Calculated properties

Q: What does PET-OMATPES, in a cluster expansion on structures that the potential relaxed and DFT didn't give for MnRh2Se4 (Fd-3m) (pair: Mn Rh) (remark: or higher)?
A: The complete disordering temperature (MLIP-based cluster expansion) is 4000 K.

Q: What does PET-MAD, in a cluster expansion on structures that the potential relaxed and DFT didn't give for Ca6MgHg2 (Immm, orthorhombic) (pair: Hg Mg) (remark: or higher)?
A: The complete disordering temperature (MLIP-based cluster expansion) is 4000 K.